* near-interface V_O–H complex for SiO2 on Si0.75Ge0.25(001) pseudomorphically strained to Si, 5.6 Å into the amorphous SiO2 from interface 1: DFT-HSE06 (remark: one site in one model; this method missed its lab check) energy of the +1/0 transition level relative to the valence-band edge of Si0.75Ge0.25 0.47 eV
* V_Ge near the interface of HfO2/SiO2 on Si0.75Ge0.25(001) strained to Si, 1.7 Å into the Si0.75Ge0.25 from interface 4, the lower (001) face of Si0.75Ge0.25 against SiO2, at a site bonded to 4 Si: HISS (remark: one site in one model; one charge is only metastable; the defect moves or rebonds away from this site; includes a wider rearrangement of the stack; the same calculation in HSE06 missed its lab check) energy of the +1/0 transition level relative to the valence-band edge of Si0.75Ge0.25 -0.92 eV, energy of the 0/-2 transition level relative to the valence-band edge of Si0.75Ge0.25 1.56 eV, energy of the -1/-2 transition level relative to the valence-band edge of Si0.75Ge0.25 1.55 eV